H-terminated Si0.5Ge0.5(100)-(2×1) (one H per dimer atom), reaction PH2(tBu) → PH2* + tBu* (opening one of the surface's Si-Ge bonds; PH2(tBu) = (tert-butyl)phosphine), 1.22 nm² cell by HSE06-D3(BJ)//r2SCAN+rVV10 (remark: not checked against measurements; one random arrangement of the alloy) -> reaction energy (from the separated reactants to the adsorbed products, with the surface annealed) -0.38 eV